Computed values

PBEsol+DMFT gives orthorhombic Cu3Ni3Cd2 (Pmmm, No. 47) a largest screened d-shell local moment in the paramagnetic phase of 0.184 μ_B, an instantaneous d-shell moment (maximum over sites) of 0.949 μ_B and a quasiparticle mass renormalization of 1.535.
PBEsol+DMFT predicts that trigonal BaSr2RuSb2O6 (P3m1, No. 156) has a largest screened d-shell local moment in the paramagnetic phase of 0.050 μ_B, an instantaneous d-shell moment (maximum over sites) of 1.016 μ_B and a quasiparticle mass renormalization of 1.039.
PBEsol+DMFT gives monoclinic Ge2TiTe4 (C2/m, No. 12) a largest screened d-shell local moment in the paramagnetic phase of 0.191 μ_B, an instantaneous d-shell moment (maximum over sites) of 1.550 μ_B and a quasiparticle mass renormalization of 1.193.
PBEsol+DMFT predicts that full-Heusler MnCo2Ge (biaxially strained by -1% in the (111) plane) has a largest screened d-shell local moment in the paramagnetic phase of 3.341 μ_B and an instantaneous d-shell moment (maximum over sites) of 3.532 μ_B.
PBEsol+DMFT predicts that tetragonal Cs2KMoBrCl5 (I4mm, No. 107) has a largest screened d-shell local moment in the paramagnetic phase of 2.836 μ_B and an instantaneous d-shell moment (maximum over sites) of 3.020 μ_B.
PBEsol+DMFT predicts that monoclinic Na2ScTiSe4 (P2/m, No. 10) has a largest screened d-shell local moment in the paramagnetic phase of 0.910 μ_B, an instantaneous d-shell moment (maximum over sites) of 1.518 μ_B and a quasiparticle mass renormalization of 2.754.
PBEsol+DMFT predicts that hexagonal Ba2NiCuAs2 (P-6m2, No. 187) has a largest screened d-shell local moment in the paramagnetic phase of 0.214 μ_B, an instantaneous d-shell moment (maximum over sites) of 0.960 μ_B and a quasiparticle mass renormalization of 1.469.
PBEsol+DMFT predicts that V3Cr3Sb2 (R32) (at 20 GPa) has a largest screened d-shell local moment in the paramagnetic phase of 0.232 μ_B, an instantaneous d-shell moment (maximum over sites) of 1.962 μ_B and a quasiparticle mass renormalization of 1.283.
PBEsol+DMFT gives orthorhombic CuCoSnS4 (Imma, No. 74) a largest screened d-shell local moment in the paramagnetic phase of 0.035 μ_B and an instantaneous d-shell moment (maximum over sites) of 1.291 μ_B.
PBEsol+DMFT gives rhombohedral Fe3Ni5 (R-3m, No. 166) (external pressure of 2.5 GPa) a largest screened d-shell local moment in the paramagnetic phase of 1.835 μ_B and an instantaneous d-shell moment (maximum over sites) of 2.382 μ_B.
PBEsol+DMFT gives orthorhombic Cu2MnTiS4 (Fmm2, No. 42) a largest screened d-shell local moment in the paramagnetic phase of 4.653 μ_B and an instantaneous d-shell moment (maximum over sites) of 4.692 μ_B.
PBEsol+DMFT gives monoclinic Pt3Co4Ni (Pm, No. 6) a largest screened d-shell local moment in the paramagnetic phase of 1.345 μ_B, an instantaneous d-shell moment (maximum over sites) of 1.805 μ_B and a quasiparticle mass renormalization of 2.658.
PBEsol+DMFT predicts that tetragonal MnFe4Pd2Ni (P4/mmm, No. 123) (+1.2% strain applied along the [100] axis) has a largest screened d-shell local moment in the paramagnetic phase of 3.411 μ_B and an instantaneous d-shell moment (maximum over sites) of 3.617 μ_B.
PBEsol+DMFT gives tetragonal Mn2IrRh2PtAl2 (P-4m2, No. 115) (P-4m2-ordered, unlike-pair fraction 100%) a largest screened d-shell local moment in the paramagnetic phase of 3.907 μ_B and an instantaneous d-shell moment (maximum over sites) of 4.018 μ_B.
PBEsol+DMFT predicts that tetragonal ScRuZn5 (P4/mmm, No. 123) (keeping the ScRuAl5 lattice) has a largest screened d-shell local moment in the paramagnetic phase of 0.116 μ_B, an instantaneous d-shell moment (maximum over sites) of 1.295 μ_B and a quasiparticle mass renormalization of 1.069.
PBEsol+DMFT gives hexagonal PdCN2 (P6_3/mmc, No. 194) a largest screened d-shell local moment in the paramagnetic phase of 0.166 μ_B, an instantaneous d-shell moment (maximum over sites) of 1.061 μ_B and a quasiparticle mass renormalization of 1.242.